Calculated properties

| compound | space group | functional | result |
|---|---|---|---|
| orthorhombic Co2P | - | r2SCAN | magnetization M 0.00 Bohr magnetons per atom |
| Cs2S4TiZn | Fddd, no. 70 | r2SCAN+rVV10 | number of 5p electrons per cesium atom in filled states 6.0; occupied Cs 5p band center relative to the valence band maximum -7.35 eV; number of 3d electrons per zinc atom in filled states 10; occupied Zn 3d band center relative to the valence band maximum -5.88 eV; number of 3d electrons per titanium atom in filled states 2.7; number of 3p electrons per sulfur atom in filled states 4.9 |
| C10H24AlN3 | P-1, no. 2 | r2SCAN+rVV10 | aluminum electric field gradient (Vzz) 4.92 ×10²¹ V/m²; electric field gradient asymmetry η at the aluminum nucleus 0.46; modulus of the aluminum nuclear quadrupole coupling e²Qq/h 17.4 MHz; highest ν_NQR(Al) 5.03 MHz |
| C11H9N3O2S | P21 | r2SCAN + spin-orbit coupling | spin splitting of the valence band 0.00 meV; conduction-band spin splitting 0.00 meV |
| CrRh4Ru | C2/m, no. 12 | r2SCAN | Drude plasma frequency 5.79 eV; √⟨v_F²⟩ 4.52 ×10⁵ m/s; ρ0 × λ 7.35 ×10⁻¹⁶ Ω m²; smallest principal plasma frequency 5.51 eV; largest intraband plasma frequency 6.24 eV; product of bulk resistivity and mean free path (ρ0λ) along the optimal axis 6.63 ×10⁻¹⁶ Ω m² |
| CuO9P3 | P2_12_12_1, no. 19 | r2SCAN | c-axis hole effective mass 12 m_0; m*h,b 17 m_0; mh* along a 19 m_0 |
| Te2Zr | P6_3mc, no. 186 | r2SCAN+rVV10 | Drude plasma frequency 1.51 eV; √⟨v_F²⟩ 3.36 ×10⁵ m/s; ρ0 × λ 85.5 ×10⁻¹⁶ Ω m²; smallest principal plasma frequency 0.32 eV; largest intraband plasma frequency 1.84 eV; product of bulk resistivity and mean free path (ρ0λ) along the optimal axis 58.2 ×10⁻¹⁶ Ω m² |
| La2PdGa3Al4 | P-4m2 | r2SCAN | width of the hyperbolic region 0.00 eV; mean ε2 over 800–2500 nm (interband only, no Drude term) 44 |